Computed values

| compound | space group | system | functional | remark | E_f [eV] |
|---|---|---|---|---|---|
| YNi2B2C | I4/mmm | neutral B-on-Ni antisite, 30-atom cell, from the pure elements | PBE | - | 1.67 |
| yttrium nitride (YN) | P6₃/mmc | neutral yttrium vacancy defect, supercell of 48 atoms, under nitrogen-rich conditions | AM05 | doubtful: it includes the strain energy of another functional's geometry | 5.53 |
| SnMoS₂Se₂ | P3m1 | neutral molybdenum vacancy defect (site 2 of 2), supercell size: 36 atoms, reference: pure elements | PET-MAD-S 1.6 (machine-learned potential) | doubtful: it includes the strain energy of another functional's geometry | 4.84 |
| trigonal selenium | - | neutral selenium self-interstitial, supercell size: 27 atoms, reference: pure elements | PBEsol | doubtful | 2.17 |
| InGaP₂ | Pm | neutral indium vacancy defect (site 2 of 3), supercell size: 24 atoms, reference: pure elements | TPSS | doubtful: it includes the strain energy of another functional's geometry | 3.26 |
| SnSi₃O₈ | C2 | neutral silicon self-interstitial, supercell size: 24 atoms, reference: pure elements | PBEsol | doubtful | 0.68 |
| ZrSn₃S₈ | R3̄m | neutral zirconium self-interstitial, supercell size: 24 atoms, reference: pure elements | RPBE | doubtful: it includes the strain energy of another functional's geometry | -3.63 |
| BaAl₄ | I4/mmm | neutral aluminum vacancy defect (4-fold site), supercell of 45 atoms, under aluminum-rich conditions | PBEsol | doubtful | 1.33 |
| hexagonal lanthanum chloride | - | neutral lanthanum vacancy defect, supercell of 24 atoms, under lanthanum-rich conditions | PBE | doubtful: it includes the strain energy of another functional's geometry | 12.50 |
| RuNiAl₂ | P4/mmm | neutral ruthenium vacancy defect, supercell size: 32 atoms, reference: pure elements | MACE-MPA-0 (machine-learned potential) | - | 1.85 |
| Zr2Ti3N5 | R-3m | neutral Zr-on-Ti antisite (site 1 of 2), 40-atom cell, from the pure elements | PBE | - | 0.11 |
| aluminum antimonide (AlSb) | Cmc2₁ | neutral antimony vacancy defect, +1.2% biaxial (112̄0) strain, 32-atom supercell, Al-rich conditions | PBE | - | 3.25 |
| copper zinc germanium selenide (Cu₂ZnGeSe₄) | I4̄ | neutral copper on the germanium site, supercell size: 32 atoms, reference: pure elements | AM05 | doubtful: it includes the strain energy of another functional's geometry | 0.89 |
| Ba3TiMoO8 | R3m | neutral Ba vacancy (6-fold site), 26-atom cell, from the pure elements | PBEsol | - | 9.52 |
| Hf₅Nb₃N₈ | P2/m | neutral niobium on the hafnium site (site 2 of 3), supercell size: 32 atoms, reference: pure elements | revPBE | doubtful: it includes the strain energy of another functional's geometry | 1.17 |
| CuInSn₂P₄ | I4̄ | neutral tin vacancy defect (site 1 of 2), supercell size: 32 atoms, reference: pure elements | PET-OMat-S+D3(BJ) (machine-learned potential) | - | 3.58 |
| niobium disulfide (NbS₂) | - | neutral sulfur vacancy defect in a sheet, supercell of 36 atoms, under niobium-rich conditions | PET-MAD-S 1.6 (machine-learned potential) | - | -0.09 |
| CoNi₂Si₆ | Immm | neutral nickel vacancy defect, supercell size: 36 atoms, reference: pure elements | SevenNet-l3i5 (machine-learned potential) | - | 1.38 |
| Y3Pd4 | R-3 | neutral N interstitial, 28-atom cell, Y-rich | r²SCAN | - | -0.67 |
| Pt3SSe3Te2 | P3m1 | neutral Se-on-Te antisite (site 2 of 2), 36-atom cell, from the pure elements | PBE | doubtful: it includes the strain energy of another functional's geometry | -0.44 |
| ScAlN2 | C2/m | neutral Al-on-Sc antisite (site 1 of 2), 24-atom cell, from the pure elements | LDA | doubtful: it includes the strain energy of another functional's geometry | 1.72 |
| Sn₂GeSiO₈ | Cmmm | neutral tin vacancy defect, supercell size: 24 atoms, reference: pure elements | WC | doubtful: it includes the strain energy of another functional's geometry | 9.37 |
| TaNbC₂ | P4/mmm | neutral niobium vacancy defect, supercell size: 32 atoms, reference: pure elements | PBEsol | doubtful | 4.65 |
| TaW2Mo2C5 | P3m1 | neutral H interstitial, 40-atom cell, from the pure elements | r²SCAN | - | -0.08 |